Computed values

SiBr adsorbate on the silicon-terminated (111) face of C54-structured TiSi2 already covered by 17.6 additional silicon atoms per square nanometer, surface cell area 1.36 nm²; rev-vdW-DF2 (remark: the surface itself rearranges; the layer rearranges into a lower form than its reference; the layer has a lower arrangement that the search missed; the search may have missed a lower arrangement of the layer); shortest bond from adsorbate Si to surface Si 2.35 Å; Si-Br bond length within the adsorbate 2.28 Å
SiHOH–MoSi2(110) adsorption system (tetragonal substrate, molybdenum/silicon surface termination); rev-vdW-DF2; shortest bond from adsorbate Si to surface Si 2.28 Å; shortest bond from adsorbate Si to surface Mo 2.58 Å; shortest bond from adsorbate H to surface Mo 1.84 Å; O-H bond length within the adsorbate 0.97 Å; O-Si bond length within the adsorbate 1.66 Å; Si-H bond length within the adsorbate 1.77 Å